Calculated properties

Si vacancy near the interface of a SiO2 layer on 4H-SiC(11-20), 0.7 Å deep in the 4H-SiC at interface 2, bonded to 3 C atoms and 1 O atoms by HSE06 hybrid DFT (remark: one site in one model; a metastable level; the defect moves or rebonds away from this site; includes a wider rearrangement of the stack; its rebonding leaves an atom further out short of a bond; a broken-symmetry spin state; this method missed its lab check) => (0/-1) charge transition level above the a-SiO2 VBM 3.79 eV, separation between the amorphous SiO2 conduction-band edge and the 0/-1 trap level, E_C − E_t 3.69 eV
pristine α-Al2O3(1-102), etch step COF2(g) → COF (on 1 Al and 1 O) + F (on 1 Al) (COF2 breaking its C-F bond), in-plane cell area of 1.22 nm² by r²SCAN+rVV10 (remark: not checked against measurements; no saddle was found; the barrier from the intact adsorbed state is unknown) => reaction barrier relative to the initial structure of the pathway 0.00 eV
O2 adsorbed on bare Ni(100), coverage 1.04 per nm², intact by RPBE (remark: at best metastable, as a reacted form is lower in r2SCAN+rVV10) => shortest interfacial O-Ni bond, adsorbate O to substrate Ni 2.12 angstrom
one carbon atom introduced into the amorphous MoN structure, in a single cell, at the most stable site, nearest Mo atoms at 2.07, 2.10, 2.13, 2.17, 2.22, 2.29 Å by r2SCAN meta-GGA (remark: a learned potential made the glass) => vibrational frequency ν_min of C (lowest of 3 modes, fixed host) 529 cm-1, second-highest of the three vibrational frequencies of C in the frozen host 568 cm-1, C vibrational frequency (frozen host, highest of three modes) 721 cm-1
short-circuited MoSi2/o-HfO2/MoSi2 heterostructure (polar Pca2_1 phase, Si-terminated electrodes, all layers (001)-oriented), 8 cation planes thick, tetragonal MoSi2 strained to fit the film, abrupt single-domain model, polarization counted from cubic fluorite, polarized from bottom to top, with one O moved from the film's outermost layer into the electrode at the bottom interface, one per 52 Å², neutral cell, planes counted from the interface that the polarization points away from by r²SCAN+rVV10 (remark: not checked against measurements) => layer-projected DOS at the Fermi energy, cation layer 1 0.036 per eV per cation, layer-projected DOS at the Fermi energy, cation layer 2 0.0011 per eV per cation, layer-projected DOS at the Fermi energy, cation layer 3 7.5e-05 per eV per cation, layer-projected DOS at the Fermi energy, cation layer 4 8e-06 per eV per cation, layer-projected DOS at the Fermi energy, cation layer 5 3.6e-05 per eV per cation, layer-projected DOS at the Fermi energy, cation layer 6 0.00039 per eV per cation
the reactant complex of the gas-phase addition WOCl4 + HCOOH → W(HCOO)(OH)Cl4, singlet by ωB97M-V//ωB97X-D3(BJ) (remark: not checked against measurements) => enthalpy change from the free reactants at 298 K -71.2 kJ mol⁻¹
the gas-phase protolysis Pt(CH3)2(cod) + (CH3)2NNH2 → Pt(CH3N(CH3)NH)(CH3)(cod) + CH4, cod: 1,5-cyclooctadiene by PBE0-D3(BJ)//ωB97X-D3(BJ) (remark: the same calculation in ωB97M-V missed its lab check on transition metals' reaction enthalpies) => heat of reaction ΔH at 298 K -41.3 kJ mol⁻¹
rutile-type TiO2 with 4 substitutional V and 1 vacancy, both on the Ti sublattice, per 16 formula units, most stable of the configurations tested, unstressed C2 structure, axes as in ideal rutile with a ≤ b by PBEsol on r²SCAN+rVV10 geometries (remark: not checked against measurements) => a-axis Born effective charge averaged over the O atoms -2.94 e, mean oxygen dynamical effective charge along the b axis -2.94 e, average Born effective charge of O along the c axis -3.26 e
hydroxylated monoclinic HfO2(-111), with 2.3 terminal OH, 2.3 bridging OH and 2.3 H2O per nm², reaction O-H* + Hf(NEtMe)4 → O-Hf(NEtMe)3* + HNEtMe (first ligand exchange), 1.31 nm² cell by r²SCAN+rVV10 => slab HOMO energy vs. vacuum before reaction -6.56 eV, E_LUMO of the slab vs. vacuum (before the step) -1.74 eV, outward dipole change Δμ per cell (TS − initial surface) 0.20 e Å
(La, Sc) co-substituted perovskite CaTiO3 (4 La on Ca sites and 4 Sc on Ti sites per 8 formula units), single stress-free SQS, space group P1, pseudocubic axes a ≤ b ≤ c, single-domain response at 0 K and constant strain by r²SCAN+rVV10 with PBEsol's Born charges and ε∞ (remark: this method missed its lab check; the perovskite cell's tilts and polarity may come from its cation order; seems to include a switch that may be irreversible; the cell is polar, so this may be a frozen ferroelectric's response; r2SCAN+rVV10 overestimates undoped CaTiO3's permittivity) => c-axis relative permittivity between −1 and +1 MV/cm 84.4, change in c-axis polarization on applying 1 MV/cm along c with the stiffer polarity 5.39 μC/cm², dielectric energy density at 1 MV/cm along the stiffer of the ±c directions 2.26 J/cm³, dielectric polarization induced by a c-axis bias of 1 MV/cm of the softer polarity 9.37 μC/cm², electrostatic energy density stored under a field of 1 MV/cm applied in the softer sense of the c axis 2.35 J/cm³
HfZrO4 (Pc), La on Hf's site next to Ta on Hf's site, polar orthorhombic phase, Hf and Zr in alternate (001) planes, charge -2, atom: Ta with 7 O at 1.99 to 2.46 Å, part of the defect by PBEsol ΔSCF on r²SCAN geometries (remark: such values missed their lab check, which had only other elements; the ground state's spin is unsure; the frozen core may make Ta's shifts 10 to 20% too large; less sure, as charge may have moved towards the hole) => Ta 4f XPS chemical shift vs. Ta on the Hf site (q = +1) -2.00 eV
dissociation of H from adsorbed BH2OC(CF3)(CHC(CF3)(O)), leaving BHOC(CF3)(CHC(CF3)(O))* with H* also adsorbed, at Ir(100) by rev-vdW-DF2 (remark: this method missed its lab check) => transition-state energy referenced to the vapour-phase reactant -1.79 eV
Al on the W site at the coincidence interface between tetragonal WSi2(110) and Ti-terminated TiN(111), areal solute density 1/0.71 nm⁻², commensurate 4:9 surface cells, θ = 0.2°, ε(TiN) = 1.2%, 0.4% by r2SCAN meta-GGA (remark: not checked against measurements; an idealized interface, with no sites tried inside the TiN; the conductor would break within itself first) => FS segregation energy on the TiN side of the fracture with respect to substitutional solute in bulk WSi2 (negative favors segregation) -2.28 eV
the aqueous cleavage of the Sc-O bond of ScCl2(H2O)-OSc(OH)2(H2O) (a cluster model of Sc2O3) by HF with H3O⁺, 3 further explicit waters, etchant at 1 mol/L, its parts already together, a path on which the metal first binds the new group by ωB97M-V/SMD//B3LYP-D4 (remark: this method missed its lab check; includes the metal's uptake of water; the metal may hold too few waters; forms with a further bridge, which can be much lower, were left out) => electronic energy of the reactant complex relative to the isolated reactants -257.0 kJ mol⁻¹, TS1 electronic energy relative to the free reactants (Sc-F bond forms) -235.9 kJ mol⁻¹, ΔE_el of the intermediate vs. separated reactants (scissile bond intact, new non-aqua ligand on the metal) -297.8 kJ mol⁻¹, electronic energy of TS2 (Sc-O bond cleavage) relative to the separated reactants -243.6 kJ mol⁻¹, E_el(product complex) − E_el(separated reactants) -268.6 kJ mol⁻¹
amorphous In-Zn oxide (In:Zn = 1:2), O atom (bonded to 3 In and 1 Zn; to 2 In and 2 Zn without the defect; 1.91 Å from the defect) at an O vacancy holding one H (charge +1; as H on metal; the missing O was bonded to 1 In and 3 Zn; nearest metals Zn at 1.7 Å, In at 1.9 Å, Zn at 2.2 Å, Zn at 2.7 Å and In at 3.3 Å) by r2SCAN meta-GGA (remark: not checked against measurements; a learned potential made the glass; without the cell's charged background, about 0.2 eV higher per unit of positive charge; with the core hole its sign may differ) => initial-state O 1s core-level shift (CLS) from the mean O binding energy in the defect-free film 0.12 eV, initial-state O 1s core-level shift (CLS) from the same atom's binding energy in the pristine structure 0.25 eV
Ru substituting for Ni at the Σ11 (113)[1-10] symmetric tilt grain boundary in fluorite NiSi2, one solute atom per 0.72 nm² by DFT (PBEsol) (remark: not checked against measurements) => impurity segregation energy at the most favourable site with respect to a substitutional lattice site in bulk NiSi2 (negative = exothermic) -0.17 eV
hexagonal germanium dioxide, N_O–N_O center, charge +1, spin 1/2, about C1 symmetry, nucleus: Ge with 3 O at 1.72 to 1.74 Å and 1 N at 1.95 Å, 1.95 Å from the atom with the most spin by HSE06 hybrid DFT (remark: the isotropic part lacks core polarization) => ⁷³Ge Fermi contact hyperfine interaction 9.58 MHz, ⁷³Ge axial hyperfine parameter b (defined by A∥ = a + 2b) 0.45 MHz
clean Si(100)-p(2×2) with buckled dimers, one impact of a neutral 25 eV Ne atom, incident perpendicular to a 0 K slab, targeted 0.1 Å from the uppermost Si atom, undeflected path passing 0.10 Å from a top Si atom and 1.82 Å from one 1.4 Å below the top, at the instant of peak force on the projectile by r²SCAN molecular dynamics (remark: the slab is thin for this impact; one trajectory, not a mean) => vertical distance of the projectile below the host's top atom (negative above it) -0.98 angstrom
zinc-blende gallium arsenide (#216), N_As–S_As center, charge state +1 by r2SCAN meta-GGA => Bader atomic charge at a single Ga site (distance to defect centre: 4.3 Å) 0.75 e, 2-atom average of the As net atomic charge (Bader) at 4.4 Å from the defect center -0.67 e, Bader atomic charge at a single As site (distance to defect centre: 5.2 Å) -0.67 e
4H-SiC (P63mc), interstitial C next to interstitial O, net spin 1 μB at charge +1 and 0 μB at charge 0 by r2SCAN meta-GGA (remark: from an extrapolated curve; such barriers missed their lab check, and real ones can be far lower) => classical hole trapping barrier from configuration-coordinate potential energy curves, defect charge 0 before capture 0.32 eV
initially bare CoSi2(111), ending in a Si-Co-Si trilayer, after adsorbing 3.6 Br per nm², reaction 1/2 Br2(g) → Br(surface), 1.10 nm² cell by rev-vdW-DF2//r²SCAN+rVV10 (remark: not checked against measurements) => cumulative average reaction energy up to this coverage, starting from zero -1.63 eV, avg. reaction energy, initial coverage 0.9 nm⁻², final coverage as stated -1.63 eV
the reaction Ru(chd)(CO)2* → Ru(chd)(CO)* + CO* on Al/Ru-terminated RuAl(110), chd: 1,3-cyclohexadiene by rev-vdW-DF2 (remark: this method puts whole depositions too far uphill) => Δ_rE for separately adsorbed species -0.26 eV
freestanding (001)-oriented monoclinic ZrO2 (P21/c) thin film with a thickness of 6 cation layers, (2×1) slab cell, clean, 2 Y-for-Zr substitution and 1 V_O per 54 Å² surface unit cell, dopants in the surface cation plane by LDA on r²SCAN+rVV10 geometries (remark: not checked against measurements) => doping reaction energy (reactant: bixbyite Y2O3, by-product: monoclinic ZrO2) -0.247 eV per Y, dopant-induced shift in the vacuum-level step ΔE_vac (dopant side minus far side) -1.11 eV
acid dissociation [CeCl2(H2O)6]²⁺ ⇌ [CeCl2(OH)(H2O)4]⁺ + H2O + H⁺ in water by ωB97M-V/SMD//B3LYP-D4 with no outer waters and a literature proton hydration energy (remark: this method missed its lab check; the method's mean absolute error on like measurements is 4.1 log units) => acid dissociation constant (pKa) at 25 °C -7.3, standard Gibbs free energy of reaction at 25 °C -41.6 kJ mol⁻¹
cubic yttrium oxide, N_O–Si_Y center, charge 0, C1 symmetry, local vibrational mode: the 3rd highest of 4 by r2SCAN meta-GGA (remark: its lab check passed, but had no case like this) => harmonic vibrational frequency 702 cm-1, harmonic frequency ω with nitrogen-15 substituted for the defect's nitrogen-14 atom 701 cm-1, ω_harm (defect ²⁸Si → ³⁰Si) 695 cm-1, harmonic frequency ω with an O atom 1.72 Å away from the defect's Si labeled as ¹⁸O instead of ¹⁶O 685 cm-1
bare AlN(10-10), recoil ejection of Al from the surface, kick 25° from the outward normal at a random open azimuth to the Al atom, which has 3 Al-N bonds to the surface and lies 0.21 Å below the highest atom, 0.93 nm² cell at 0 K, one trajectory after a recoil of 15.51 eV by r²SCAN molecular dynamics => rise in potential energy 6.11 fs into the simulation 1.98 eV, rise in potential energy 11.86 fs into the simulation 4.35 eV, rise in potential energy 18.24 fs into the simulation 6.29 eV, rise in potential energy 25.38 fs into the simulation 7.63 eV, rise in potential energy 34.5 fs into the simulation 8.73 eV, rise in potential energy 43.03 fs into the simulation 9.72 eV
gaseous SiH2(NHtBu), name: (tert-butylamido)dihydridosilicon by G0W0@ωB97X-D3(BJ)//ωB97X-D3(BJ) (remark: not checked against measurements) => binding energy of occupied level 7 counted down from the HOMO, degenerate levels counted once 12.4 eV, binding energy of occupied level 8 counted down from the HOMO, degenerate levels counted once 12.8 eV, binding energy of occupied level 9 counted down from the HOMO, degenerate levels counted once 13.3 eV, binding energy of occupied level 10 counted down from the HOMO, degenerate levels counted once 13.6 eV, binding energy of occupied level 11 counted down from the HOMO, degenerate levels counted once 14.2 eV, binding energy of occupied level 12 counted down from the HOMO, degenerate levels counted once 14.5 eV
monoclinic zirconia, Rh_Zr, charge -2, spin 1/2, about C1 symmetry, nucleus: Zr with 7 O at 1.98 to 2.27 Å, 3.26 Å from the atom with the most spin by PBEsol on HSE06 geometries (remark: this charge is never the stable one) => Voronoi atomic spin population ρ 0.004 electrons
polar o-HfO2 with 6.25% of the cations replaced by Ce, (001) film, +1% biaxial strain, Hf30Ce2O64 SQS cell, homogeneous polarization switching via Pbcm with O crossing the cation planes by r²SCAN+rVV10 => mean anion displacement between the two polarization states, relative to the cations 0.719 angstrom, anion effective charge Z_eff averaged over its displacement -2.08 e
Mo(110), with half a layer of O in threefold hollows (2×1), one impact of a neutral 35 eV Ar atom, incident along the normal, on a line that passes 0.97 Å from Mo 0.1 Å below the top and 1.70 Å from Mo at the top, slab at 0 K, depths below the host's highest atom, negative above it by r²SCAN molecular dynamics (remark: one trajectory, not a mean) => instantaneous separation r between the projectile and its nearest neighbour at 29.4 fs 1.67 angstrom, instantaneous separation r between the projectile and its nearest neighbour at 41.7 fs 2.02 angstrom, instantaneous separation r between the projectile and its nearest neighbour at 53.3 fs 2.06 angstrom, instantaneous separation r between the projectile and its nearest neighbour at 64.6 fs 2.60 angstrom, instantaneous separation r between the projectile and its nearest neighbour at 85.3 fs 3.37 angstrom, instantaneous separation r between the projectile and its nearest neighbour at 95.6 fs 3.73 angstrom
Ca-for-W substitution in a freestanding 2H-phase WS2 monolayer by r²SCAN+rVV10 (remark: such values missed their lab check) => (0/-) charge transition level above the VBM 0.93 eV, (0/-) charge transition level below the CBM 1.04 eV, defect level ε(0/-1) with respect to the vacuum level -5.02 eV, (-/2-) charge transition level above the VBM 1.89 eV, (-/2-) charge transition level below the CBM 0.08 eV, defect level ε(-1/-2) with respect to the vacuum level -4.06 eV
δ-ZnCl2 (100) slab, reaction Zn* + 2 Cl* + HI(g) → Zn vacancy + ZnClI(g) + HCl(g) at a top Zn atom (originally bonded to 4 Cl), cell area 1.82 nm² by RPBE//r²SCAN+rVV10 (remark: r2SCAN+rVV10 missed its lab check on which materials etch) => ΔE_overall per atom removed 0.91 eV